First-principles data

compound, space group, functional, remark, enthalpy of formation [eV atom⁻¹]
Mg3Zn2Ag3, P-62m, AM05, -, -0.09
rhombohedral lithium indium tin oxide LiInSn2O6, R3, LDA, doubtful: it includes the strain energy of another functional's geometry, -2.00
cubic hafnium ruthenium boride Hf2Ru6B, Fm-3m, PBEsol, -, -0.37
tetragonal Pd-Ni-Al compound PdNi2Al, P4/mmm, HSE06, -, -0.59
LuFeO3, R-3c, r²SCAN, -, -2.61
tetragonal ordered Mg0.5Zn0.5Au, P4/mmm, HSE06, doubtful: it includes the strain energy of another functional's geometry, -0.42
orthorhombic ordered WSi0.5Ge0.5, Cmmm, r²SCAN, -, 0.41
monoclinic indium titanium hydride In2TiH6, C2/m, r²SCAN, doubtful: it includes the strain energy of another functional's geometry, 0.17
Sc2Au2C, R-3m, PBEsol, -, -0.52
orthorhombic sodium indium iodide Na2InI3, Immm, LDA, -, -1.27
monoclinic ordered Hf0.5Zr0.5SnS4, C2/m, optB86b-vdW, doubtful: it includes the strain energy of another functional's geometry, -1.09
cubic K-Na-Bi compound KNa2Bi, Fm-3m, LDA, -, -0.46
rhombohedral cesium rubidium rhodium fluoride Cs2RbRhF6, R-3, PBEsol, -, -2.38
orthorhombic zirconium titanium lead oxide ZrTiPbO2, Cmcm, r2SCAN+rVV10, -, -2.20
trigonal B3 N1 P2, P3m1, PET-OMat-S (machine-learned potential), -, -0.32
cubic Sc-Cu-Pt-Sn compound ScCuPtSn, F-43m, LDA, -, -0.72